Relaxed structures from a DFT study of B on Mg's site next to Sc on Mg's site in MgO (Fm-3m)

They can include metastable forms, forms that only their symmetry keeps from distorting, and reference structures, such as a clean host or a free molecule. Many lattices were held, and may come from another functional. Learned potentials proposed many of the starting structures, and made any amorphous part.

A supercell with the defect (1 B, 37 Mg, 39 O and 1 Sc atoms), relaxed in r2SCAN:
78
Lattice="-6.3057 4.2038 -6.3057 4.2038 6.3057 -6.3057 6.3057 -4.2038 -6.3057" pbc="T T T"
Mg 4.168 6.31 -18.858
Mg 2.063 4.19 -14.652
O 4.252 4.179 -14.717
Mg 6.332 4.217 -14.729
O 2.415 6.245 -14.591
Mg 6.293 2.08 -12.766
O 4.154 2.098 -12.682
Mg 4.196 4.219 -12.652
O 6.32 4.238 -12.669
Mg 0.002 4.26 -12.667
O -0.01 2.084 -12.578
Mg 2.085 2.097 -12.615
O 8.394 2.104 -12.643
O 2.096 4.193 -12.596
Mg 2.063 6.299 -12.627
O 0.005 6.338 -12.475
Mg -0.023 8.398 -12.518
O 6.174 2.038 -10.882
Mg 4.226 2.113 -10.595
Mg 6.243 4.227 -10.636
O 0.032 0.015 -10.483
Mg 2.126 0.016 -10.504
O 4.198 0.007 -10.507
Mg 6.246 -0.029 -10.5
O 8.359 0.013 -10.472
O -2.166 2.092 -10.475
Mg -0.008 2.087 -10.511
O 2.147 2.113 -10.479
Mg -2.104 4.207 -10.503
O -0.014 4.177 -10.501
Mg 2.093 4.208 -10.532
O 4.202 4.218 -10.531
O -2.126 6.311 -10.491
Mg 0 6.298 -10.484
O 2.115 6.299 -10.501
Mg -2.121 8.441 -10.473
O 0.005 8.432 -10.475
Sc 8.064 2.121 -10.19
B 6.075 2.76 -8.566
O 4.2 -2.116 -8.418
Mg 6.308 -2.134 -8.405
O 6.322 -0.16 -8.418
Mg 0.118 -0.012 -8.392
Mg 4.318 0.001 -8.415
O 2.193 0.074 -8.408
O 0.01 2.109 -8.414
Mg 2.029 2.133 -8.409
O 4.648 2.297 -8.449
Mg -4.219 4.232 -8.393
O -2.133 4.159 -8.412
Mg -0.018 4.177 -8.426
O 2.108 4.191 -8.417
Mg 4.111 4.305 -8.386
O -4.205 6.284 -8.413
Mg -2.126 6.307 -8.426
O -0.001 6.28 -8.448
Mg 2.101 6.317 -8.423
Mg -2.089 2.058 -8.338
O 6.137 4.207 -8.313
O -0.008 4.151 -6.359
Mg 4.213 -2.118 -6.328
O 0.071 0.009 -6.284
Mg 2.146 0.028 -6.318
O 4.223 0.027 -6.319
O -2.124 2.1 -6.301
Mg 0.001 2.087 -6.31
O 2.158 2.123 -6.337
Mg 4.277 2.136 -6.268
O -4.211 4.195 -6.299
Mg -2.106 4.203 -6.319
Mg 2.08 4.228 -6.282
O 4.171 4.223 -6.265
Mg -0.001 0.008 -4.232
O 2.109 -0.016 -4.195
Mg -2.101 2.089 -4.203
O 0.002 2.082 -4.236
Mg 2.095 2.102 -4.2
O -0.008 0.014 -2.104

A supercell with the defect (1 B, 37 Mg, 39 O and 1 Sc atoms), relaxed in HSE06:
78
Lattice="-6.3057 4.2038 -6.3057 4.2038 6.3057 -6.3057 6.3057 -4.2038 -6.3057" pbc="T T T"
Mg 4.168 6.31 -18.857
Mg 2.061 4.188 -14.652
O 4.253 4.178 -14.717
Mg 6.332 4.217 -14.729
O 2.412 6.242 -14.596
Mg 6.293 2.078 -12.768
O 4.153 2.098 -12.683
Mg 4.196 4.219 -12.653
O 6.321 4.238 -12.67
Mg 0.002 4.261 -12.668
O -0.009 2.084 -12.578
Mg 2.086 2.097 -12.614
O 8.395 2.103 -12.641
O 2.096 4.192 -12.596
Mg 2.061 6.299 -12.63
O 0.006 6.337 -12.472
Mg -0.024 8.398 -12.513
O 6.181 2.028 -10.887
Mg 4.232 2.113 -10.596
Mg 6.243 4.227 -10.64
O 0.029 0.016 -10.483
Mg 2.126 0.017 -10.504
O 4.199 0.006 -10.505
Mg 6.245 -0.032 -10.5
O 8.357 0.019 -10.47
O -2.167 2.087 -10.476
Mg -0.008 2.086 -10.512
O 2.15 2.113 -10.477
Mg -2.104 4.206 -10.503
O -0.015 4.174 -10.5
Mg 2.094 4.207 -10.532
O 4.204 4.218 -10.532
O -2.127 6.311 -10.49
Mg 0.001 6.297 -10.483
O 2.116 6.298 -10.501
Mg -2.122 8.442 -10.472
O 0.004 8.433 -10.473
Sc 8.058 2.123 -10.189
B 6.074 2.78 -8.57
O 4.669 2.306 -8.452
O 4.2 -2.117 -8.418
Mg 6.308 -2.134 -8.405
O 6.322 -0.161 -8.418
Mg 0.115 -0.013 -8.393
Mg 4.319 -0.003 -8.415
O 2.194 0.076 -8.408
O 0.007 2.108 -8.415
Mg 2.022 2.133 -8.409
Mg -4.219 4.233 -8.391
O -2.135 4.157 -8.412
Mg -0.019 4.176 -8.427
O 2.109 4.189 -8.417
Mg 4.11 4.307 -8.384
O -4.205 6.284 -8.413
Mg -2.127 6.307 -8.426
O -0.001 6.278 -8.448
Mg 2.101 6.317 -8.422
Mg -2.092 2.058 -8.338
O 6.134 4.21 -8.302
O -0.008 4.146 -6.362
Mg 4.214 -2.119 -6.329
O 0.071 0.009 -6.285
Mg 2.146 0.029 -6.319
O 4.223 0.028 -6.32
O -2.125 2.1 -6.301
Mg 0 2.086 -6.31
O 2.16 2.123 -6.338
Mg 4.28 2.138 -6.266
O -4.212 4.196 -6.297
Mg -2.106 4.202 -6.318
Mg 2.079 4.228 -6.281
O 4.169 4.223 -6.261
Mg -0.001 0.007 -4.232
O 2.11 -0.017 -4.195
Mg -2.101 2.088 -4.203
O 0.003 2.082 -4.237
Mg 2.095 2.103 -4.2
O -0.008 0.015 -2.103

A supercell with the defect (1 B, 37 Mg, 39 O and 1 Sc atoms), relaxed in PBEsol:
78
Lattice="-6.3057 4.2038 -6.3057 4.2038 6.3057 -6.3057 6.3057 -4.2038 -6.3057" pbc="T T T"
Mg 4.169 6.31 -18.862
Mg 2.061 4.196 -14.656
O 4.252 4.179 -14.717
Mg 6.332 4.217 -14.728
O 2.42 6.247 -14.602
Mg 6.292 2.085 -12.759
O 4.155 2.099 -12.678
Mg 4.196 4.219 -12.65
O 6.319 4.237 -12.665
Mg 0.001 4.259 -12.67
O -0.009 2.086 -12.579
Mg 2.084 2.099 -12.617
O 8.393 2.105 -12.632
O 2.096 4.195 -12.598
Mg 2.064 6.301 -12.633
O 0.003 6.34 -12.491
Mg -0.022 8.398 -12.525
O 6.183 2.054 -10.863
Mg 4.224 2.115 -10.591
Mg 6.243 4.219 -10.622
O 0.025 0.015 -10.485
Mg 2.125 0.016 -10.507
O 4.198 0.01 -10.507
Mg 6.249 -0.021 -10.492
O 8.361 0.02 -10.473
O -2.162 2.088 -10.475
Mg -0.007 2.088 -10.51
O 2.145 2.113 -10.48
Mg -2.104 4.207 -10.504
O -0.014 4.18 -10.504
Mg 2.09 4.21 -10.532
O 4.197 4.217 -10.527
O -2.126 6.312 -10.493
Mg -0.001 6.301 -10.488
O 2.112 6.3 -10.504
Mg -2.12 8.44 -10.474
O 0.003 8.432 -10.477
Sc 8.087 2.12 -10.204
B 6.079 2.724 -8.545
O 4.199 -2.116 -8.417
Mg 6.307 -2.134 -8.405
O 6.321 -0.159 -8.417
Mg 0.124 -0.011 -8.393
Mg 4.315 0.005 -8.414
O 2.195 0.073 -8.408
O 0.011 2.111 -8.414
Mg 2.034 2.134 -8.408
O 4.645 2.279 -8.447
Mg -4.218 4.231 -8.395
O -2.133 4.158 -8.413
Mg -0.019 4.179 -8.425
O 2.104 4.194 -8.415
Mg 4.113 4.3 -8.389
O -4.204 6.286 -8.414
Mg -2.126 6.307 -8.426
O -0.002 6.28 -8.447
Mg 2.099 6.317 -8.422
Mg -2.092 2.053 -8.343
O 6.145 4.187 -8.329
O -0.008 4.157 -6.352
Mg 4.212 -2.116 -6.325
O 0.068 0.01 -6.284
Mg 2.143 0.026 -6.313
O 4.22 0.026 -6.316
O -2.124 2.102 -6.302
Mg 0 2.089 -6.31
O 2.156 2.123 -6.334
Mg 4.271 2.135 -6.27
O -4.212 4.193 -6.303
Mg -2.105 4.203 -6.318
Mg 2.078 4.229 -6.281
O 4.172 4.221 -6.269
Mg -0.003 0.007 -4.23
O 2.109 -0.018 -4.192
Mg -2.1 2.091 -4.204
O 0.002 2.085 -4.235
Mg 2.093 2.103 -4.2
O -0.008 0.013 -2.103

A supercell with the defect (1 B, 37 Mg, 39 O and 1 Sc atoms), relaxed in RPBE:
78
Lattice="-6.3057 4.2038 -6.3057 4.2038 6.3057 -6.3057 6.3057 -4.2038 -6.3057" pbc="T T T"
Mg 4.169 6.311 -18.864
Mg 2.065 4.196 -14.654
O 4.251 4.18 -14.718
Mg 6.332 4.218 -14.728
O 2.418 6.251 -14.594
Mg 6.291 2.087 -12.759
O 4.154 2.099 -12.678
O 6.318 4.237 -12.663
Mg 0.003 4.26 -12.671
O -0.009 2.089 -12.58
Mg 2.083 2.099 -12.617
O 8.393 2.105 -12.632
O 2.097 4.195 -12.596
Mg 4.196 4.218 -12.647
Mg 2.067 6.302 -12.628
O 0.005 6.338 -12.502
Mg -0.021 8.398 -12.531
O 6.174 2.059 -10.861
Mg 4.217 2.114 -10.588
Mg 6.241 4.218 -10.614
O 0.025 0.014 -10.487
Mg 2.123 0.014 -10.508
O 4.196 0.01 -10.508
Mg 6.248 -0.02 -10.492
O 8.364 0.014 -10.476
O -2.162 2.092 -10.473
Mg -0.007 2.089 -10.509
O 2.143 2.112 -10.481
Mg -2.103 4.208 -10.505
O -0.014 4.181 -10.506
Mg 2.089 4.21 -10.531
O 4.194 4.217 -10.524
O -2.124 6.312 -10.496
Mg -0.001 6.302 -10.491
O 2.111 6.302 -10.504
Mg -2.119 8.439 -10.477
O 0.002 8.431 -10.48
Sc 8.082 2.117 -10.197
B 6.083 2.702 -8.545
O 4.2 -2.114 -8.417
Mg 6.307 -2.131 -8.406
O 6.324 -0.15 -8.419
Mg 0.126 -0.01 -8.392
Mg 4.314 0.012 -8.413
O 2.197 0.072 -8.408
O 0.013 2.111 -8.413
Mg 2.045 2.133 -8.408
O 4.626 2.266 -8.445
Mg -4.218 4.232 -8.396
O -2.132 4.159 -8.413
Mg -0.018 4.18 -8.425
O 2.105 4.194 -8.415
Mg 4.115 4.296 -8.391
O -4.204 6.287 -8.414
Mg -2.125 6.307 -8.427
O -0.002 6.282 -8.449
Mg 2.099 6.317 -8.421
Mg -2.094 2.055 -8.342
O 6.154 4.179 -8.34
O -0.007 4.159 -6.35
Mg 4.211 -2.114 -6.323
O 0.068 0.01 -6.281
Mg 2.143 0.024 -6.311
O 4.221 0.025 -6.315
O -2.124 2.103 -6.301
Mg 0.002 2.089 -6.311
O 2.157 2.123 -6.334
Mg 4.27 2.133 -6.275
O -4.213 4.192 -6.305
Mg -2.105 4.205 -6.317
Mg 2.079 4.229 -6.283
O 4.174 4.221 -6.274
Mg -0.003 0.008 -4.227
O 2.109 -0.017 -4.19
Mg -2.1 2.094 -4.203
O 0.002 2.086 -4.234
Mg 2.094 2.103 -4.201
O -0.006 0.013 -2.102
